Calculated properties

Task: estimate the PBEsol result for half-Heusler NiErSb (F-43m) (biaxially strained by +2% in the (110) plane).
Answer: D(E) averaged from about 0.2 eV below to about 0.2 eV above EF 2.650 states/eV per atom, average electron speed at the Fermi level 0.520 10⁵ m/s, spin polarization around the Fermi energy -92.33 %, highest spin magnetic moment among all atomic sites 2.648 μB, strain energy 8.480 meV/atom and ⟨σ∥⟩ (tension positive) 3.110 GPa

Task: estimate the PBEsol+SOC result for AlNiCoNb (F-43m) (biaxially strained by -0.5% in the (001) plane).
Answer: D(E) averaged from about 0.2 eV below to about 0.2 eV above EF 1.010 states/eV per atom, highest spin magnetic moment among all atomic sites 0.453 μB and largest magnitude of the atomic orbital moment μL 0.023 μB

Task: estimate the PBEsol result for Ag5PdAl (P1) (at 8 GPa).
Answer: D(E) averaged from about 0.2 eV below to about 0.2 eV above EF 0.294 states/eV per atom

Task: estimate the revTPSS result for InAu2Sc3 (P4/mmm).
Answer: D(E) averaged from about 0.2 eV below to about 0.2 eV above EF 0.769 states/eV per atom